Simulation summary

We ran r2SCAN on the Pd5Ni7(100) surface [C2/m] (thickness t = 5.8 Å) and found that its mean nearest-neighbour distance is 2.496 angstrom, its vertical distance between the film's topmost and bottommost nuclei is 4.482 angstrom and its minimum atomic pair distance r_min is 2.447 angstrom.
We ran PBEsol on the (100) surface of Sc4FeRh3 [I4/mmm] (11.2 Å film) and found that its mean nearest-neighbour distance is 2.672 angstrom, its vertical distance between the film's topmost and bottommost nuclei is 9.064 angstrom and its minimum atomic pair distance r_min is 2.591 angstrom.
We ran PBEsol on a (001) film of CaNiIn2 (about 8 Å thick, with Cd for the outermost In) and found that its mean nearest-neighbour distance is 2.689 angstrom, its geometric thickness (center to center of the outermost atoms) is 6.625 angstrom and its nearest-neighbor distance between a substituted site and the rest of the film is 2.642 angstrom.
We ran PBEsol on a slab cut parallel to the (110) plane of Zr3Se (thickness ~8 Å, Hf replacing the outermost Zr atoms) and found that its mean nearest-neighbour distance is 2.762 angstrom, its geometric thickness (center to center of the outermost atoms) is 5.507 angstrom and its nearest-neighbor distance between a substituted site and the rest of the film is 2.690 angstrom.
When the B19 WIr(001) surface (thickness t = 4.8 Å) is calculated with r2SCAN, the mean nearest-neighbour distance is 2.661 angstrom, the vertical distance between the film's topmost and bottommost nuclei is 2.863 angstrom and the minimum atomic pair distance r_min is 2.661 angstrom.
When the Y2FeC2(001) surface [C2/m] (thickness t = 5.6 Å) is calculated with PBEsol, the mean nearest-neighbour distance is 2.043 angstrom, the vertical distance between the film's topmost and bottommost nuclei is 4.894 angstrom and the minimum atomic pair distance r_min is 1.755 angstrom.
We ran PBEsol on the MgAg2GeO4(100) surface [I-4] (thickness t = 10.0 Å) and found that its mean nearest-neighbour distance is 1.894 angstrom, its vertical distance between the film's topmost and bottommost nuclei is 9.403 angstrom and its minimum atomic pair distance r_min is 1.716 angstrom.
We ran r2SCAN on the AuAg5(110) surface [P4/mmm] (thickness t = 6.1 Å) and found that its mean nearest-neighbour distance is 2.864 angstrom, its vertical distance between the film's topmost and bottommost nuclei is 4.091 angstrom and its minimum atomic pair distance r_min is 2.846 angstrom.
When a slab cut parallel to the (110) plane of Au2Al (thickness ~8 Å, In replacing the outermost Al atoms) is calculated with PBEsol, the mean nearest-neighbour distance is 2.571 angstrom, the geometric thickness (center to center of the outermost atoms) is 7.481 angstrom and the nearest-neighbor distance between a substituted site and the rest of the film is 2.715 angstrom.
When an isolated sheet of copper aluminium ditelluride [Pm] (3 ML) is calculated with r²SCAN+D3(BJ), the mean nearest-neighbour distance is 2.631 angstrom, the geometric thickness (center to center of the outermost atoms) is 15.98 angstrom and the average spacing between adjacent layers is 6.293 angstrom.
When the (100) surface of Sr2Zr2Sb2OF2 [I4/mmm] (8.6 Å film) is calculated with r2SCAN, the mean nearest-neighbour distance is 2.415 angstrom, the vertical distance between the film's topmost and bottommost nuclei is 7.323 angstrom and the minimum atomic pair distance r_min is 2.084 angstrom.
We ran HSE06 on the KBaHgSb(110) surface [F-43m] (thickness t = 11.6 Å) and found that its mean nearest-neighbour distance is 3.505 angstrom, its vertical distance between the film's topmost and bottommost nuclei is 9.472 angstrom and its minimum atomic pair distance r_min is 3.407 angstrom.